DFT results

[DFT (r2SCAN)] La7Ga3 (P63mc): net magnetic moment μ = 0.00 Bohr magnetons per atom
[DFT (r2SCAN)] Cr2GaC (R-3m): net magnetic moment μ = 0.00 Bohr magnetons per atom
[r2SCAN+U+rVV10] FeAlBr6 (Cm): net magnetic moment μ = 0.00 Bohr magnetons per atom
[r2SCAN+rVV10] Na2UGeTe4 (P2/m): net magnetic moment μ = 0.25 Bohr magnetons per atom
[DFT (r2SCAN)] Y12Fe6Zn (Im-3): net magnetic moment μ = 0.46 Bohr magnetons per atom
[DFT (r2SCAN)] LaY4Ag (P4/mmm): net magnetic moment μ = 0.00 Bohr magnetons per atom
[r2SCAN+U] Co7O2(AsO6)(AsO4) (Imma): net magnetic moment μ = 0.00 Bohr magnetons per atom
[r2SCAN+U] BaMn2(PO4)2 (R-3): net magnetic moment μ = 0.00 Bohr magnetons per atom